oxygen on a monolayer of Ir on Rh on Ir(111) at -4.5% strain by r2SCAN (VASP, free layers: 2, k points: 12, layers: 4, spin orbit: False) → E$_{ads}$(O) at 1/4 ML -1.43 eV, adsorption energy of oxygen on increasing the coverage from 1/4 to 1/2 ML -1.07 eV, ΔWF at 1/4 ML coverage 0.28 eV, ω$_⊥$ of adsorbed O at θ = 1/4 ML 562 cm⁻¹
Σ13(134) boundary of Cu with C segregated to both interstitial position 1 and the compact substitutional site by PET-MAD (a learned potential) → segregation energy normalised per defect -1.16 eV, boundary energy γ -0.225 J/m², excess volume per unit grain boundary area 0.571 Å